Q: What does HSE06 give for Pt_As in As2Se3 [C2/m, monoclinic] (on the 4i site with 6 Se neighbours at a mean 2.68 Å) (remark: this charge state isn't settled)?
A: The shortest Pt–Se separation, defect charge +1 is 2.47 Å, the Pt dopant offset from the lattice site at q = +1 is 0.18 Å, the shortest Pt–Se separation, defect charge -3 is 2.39 Å and the Pt dopant offset from the lattice site at q = -3 is 1.38 Å.